{"formula": "Ba6RhP2Br3", "sg": "C2/m", "xc": "r2SCAN+rVV10", "formation energy [eV per atom]": -1.61}
{"formula": "Pt₃PdZr₂Si₄", "sg": "P4̄m2", "xc": "r²SCAN", "closest Pt–Si contact distance [Å]": 2.33, "closest Pd–Si contact distance [Å]": 2.42, "closest Zr–Si contact distance [Å]": 3.12}
{"formula": "RuAsTe", "sg": "P2₁/c", "xc": "r²SCAN", "conduction-band effective mass [m_0]": 1.60}
{"formula": "Zn₄Cu₄Pd", "sg": "I4/mmm", "xc": "r²SCAN", "400–700 nm absorption cross section per volume of a sphere in water in the small-particle limit [μm²/μm³]": 26, "700–1350 nm absorption cross section per volume of a sphere in water in the small-particle limit [μm²/μm³]": 1.0}
{"formula": "Y2Sb", "sg": "P4/nmm", "xc": "r2SCAN+rVV10", "elastic tensor component C11 [GPa]": 105, "elastic tensor component C12 [GPa]": 47.1, "elastic tensor component C13 [GPa]": 35.4, "elastic tensor component C33 [GPa]": 156, "elastic tensor component C44 [GPa]": 38.4, "elastic tensor component C66 [GPa]": 49.9}
{"formula": "PtNiMo₂", "sg": "Pmmn", "xc": "r²SCAN", "DOS at E_F with SOC [per eV per atom]": 0.78}
{"formula": "Cr₈Fe₃CuS₁₆", "sg": "R3m", "xc": "r²SCAN", "saturation magnetic polarisation J_s [T]": 0.26, "spin polarization at the Fermi level [%]": 100}
{"formula": "CaTlCs₂Cl₅", "sg": "P4/mmm", "xc": "r2SCAN+rVV10", "formation energy [eV per atom]": -2.23}